Simulation summary

HfZrGe2As2 (P4mm, tetragonal), substitutional phosphorus on the arsenic site (PAs) (5-fold site), 1 out of 8 by BLYP => density of states within about 0.4 eV of the Fermi energy 0.337 states/eV per atom
Ba4Ca8AlPb3 (Cm, monoclinic) by PET-OMat-S (machine-learned potential) => bulk modulus B_0 20 GPa
BaMg2AgGa (I4mm, tetragonal) by MACE-MPA-0 (machine-learned potential) (remark: without LO-TO splitting) => highest Γ-point phonon frequency 202 cm⁻¹
YB (R-3m), Cl substituting for B, 1 in 14 by DFT (r2SCAN) => lattice parameter a 3.519 Å, unit-cell parameter c 20.59 Å, mean dopant-site bond length (CN = 3) 2.675 Å, lattice volume change on a per-atom basis 6.791 %
Y8Ru (P-62m, hexagonal), neutral boron interstitial (B_{i}), 27-site supercell, μ_Y at the Y-rich limit by DFT-PBEsol => formation enthalpy 0.40 eV
Pt2In3 (P-3m1, trigonal), substitutional lead on the indium site (PbIn) (6-fold site), 1 out of 18 by hybrid DFT (HSE06) => substitution energy 1.23 eV
Rb2P2MnS6 (P21/c) by DFT (r2SCAN) => total magnetic moment per atom 0.45 Bohr magnetons per atom
NaTl2AlF6 (Fm-3m, cubic) by vdW-DF3-opt2 => conduction-band effective mass 0.49 m0
zinc-blende BeSe (F-43m), Cr substituting for Be, 1 in 27 by DFT-PBEsol => net μ_spin per cell 4.001 Bohr magnetons, largest single-site spin moment (m_max) 3.422 Bohr magnetons
dimolybdenum phosphide (Mo2P) (I4/mcm, tetragonal) by r2SCAN+rVV10 => average volume per atom 13.9 Å³ per atom
CaPtAl (P4/nmm, tetragonal), (100) surface plane, d_slab = 6.3 Å by MS0 (remark: doubtful) => density of states within about 0.2 eV of the Fermi energy 0.430 states/eV per atom
Ta4Ru2NiPdSn4 (I-4) by DFT (r2SCAN) => average volume per atom 19.2 Å³ per atom